DFT results

Within r2SCAN, monoclinic V3AlO9 (C2/c, #15) is found to have a vibrational contribution to the free energy at 50 K of 80 meV/atom, a vibrational contribution to the free energy at 100 K of 78 meV/atom, a vibrational contribution to the free energy at 200 K of 70 meV/atom, a vibrational contribution to the free energy at 298 K of 54 meV/atom, a vibrational contribution to the free energy at 600 K of -27 meV/atom and a vibrational contribution to the free energy at 1000 K of -187 meV/atom. Within r²SCAN+rVV10, monoclinic C8H8Br2 (P21/c, #14) is found to have a vibrational contribution to the free energy at 50 K of 205 meV/atom, a vibrational contribution to the free energy at 100 K of 203 meV/atom, a vibrational contribution to the free energy at 200 K of 196 meV/atom, a vibrational contribution to the free energy at 298 K of 185 meV/atom, a vibrational contribution to the free energy at 600 K of 132 meV/atom and a vibrational contribution to the free energy at 1000 K of 23 meV/atom. Within r²SCAN+rVV10, orthorhombic SnZrSeS3 (Pmn21, #31) is found to have a vibrational contribution to the free energy at 50 K of 33 meV/atom, a vibrational contribution to the free energy at 100 K of 29 meV/atom, a vibrational contribution to the free energy at 200 K of 10 meV/atom, a vibrational contribution to the free energy at 298 K of -19 meV/atom, a vibrational contribution to the free energy at 600 K of -152 meV/atom and a vibrational contribution to the free energy at 1000 K of -387 meV/atom. Within r2SCAN, SrP3 (C2/m) is found to have a vibrational contribution to the free energy at 50 K of 43 meV/atom, a vibrational contribution to the free energy at 100 K of 40 meV/atom, a vibrational contribution to the free energy at 200 K of 25 meV/atom, a vibrational contribution to the free energy at 298 K of 0.0 meV/atom, a vibrational contribution to the free energy at 600 K of -116 meV/atom and a vibrational contribution to the free energy at 1000 K of -328 meV/atom.